First-principles data

LuZn$_{2}$ [Imma, no. 74]
functional: r²SCAN
average volume per atom: 19 Å^3/atom

Zr$_{3}$Rh$_{2}$PdAlIn$_{2}$ [Amm2, no. 38]
functional: PBEsol
average volume per atom: 18 Å^3/atom